compound  symmetry  case  method  remark  substitution energy [eV]
NaO (sodium peroxide)  P63/mmc, hexagonal  sulfur-on-oxygen substitution (SO), 1 in every 16 substituted  DFT (PBEsol)  -  0.74
In2AlPSb2  I-4m2, tetragonal  germanium-on-aluminum substitution (GeAl), 1 in every 5 substituted  HSE06 hybrid DFT  doubtful: it includes the strain energy of another functional's geometry  1.60